{"formula": "the second transition state in the aqueous cleavage of the Ti-N bond of Ti(OH)3-NH2 (a cluster model of the oxidised surface of a nitride of Ti) by HF2⁻", "case": "3 further explicit waters, etchant at 1 mol/L, a path on which the metal first binds the new group; at this point: Ti-F forms", "xc": "ωB97M-V/SMD//B3LYP-D4", "Wiberg bond index of the Ti–N bond to the leaving group": 0.38, "IAO-derived charge of the titanium center [e]": 1.40, "IAO-derived partial atomic charge on the N being displaced [e]": -0.80, "WBI of the forming Ti–F bond": 0.04}
{"formula": "second intermediate in the aqueous cleavage of the Ti-N bond of Ti(OH)3-NH2 (a cluster model of the oxidised surface of a nitride of Ti) by H2O2 (keeping its O-O bond)", "case": "3 further explicit waters, etchant at 1 mol/L, a path on which the metal first binds the new group; at this point: with the bond whole and a new group other than water on the metal", "xc": "ωB97M-V/SMD//B3LYP-D4", "Wiberg bond index of the Ti–N bond to the leaving group": 0.35, "IAO-derived charge of the titanium center [e]": 1.40, "IAO-derived partial atomic charge on the N being displaced [e]": -0.80}
{"formula": "first intermediate in the aqueous cleavage of the Ti-N bond of Ti(OH)3-NH2 (a cluster model of the oxidised surface of a nitride of Ti) by H2O2 (keeping its O-O bond)", "case": "3 further explicit waters, etchant at 1 mol/L, a path on which the metal first binds the new group; at this point: with the bond whole and a new group other than water on the metal", "xc": "ωB97M-V/SMD//B3LYP-D4", "Wiberg bond index of the Ti–N bond to the leaving group": 0.33, "IAO-derived charge of the titanium center [e]": 1.37, "IAO-derived partial atomic charge on the N being displaced [e]": -0.79}
{"formula": "first transition state in the aqueous cleavage of the Ti-N bond of TiF3-NH2 (a cluster model of the oxidised surface of a nitride of Ti) by F⁻", "case": "3 further explicit waters, etchant at 1 mol/L, a path on which the metal first binds the new group; at this point: Ti-F forms", "xc": "ωB97M-V/SMD//B3LYP-D4", "Wiberg bond index of the Ti–N bond to the leaving group": 0.36, "IAO-derived charge of the titanium center [e]": 1.63, "IAO-derived partial atomic charge on the N being displaced [e]": -0.80, "WBI of the forming Ti–F bond": 0.08}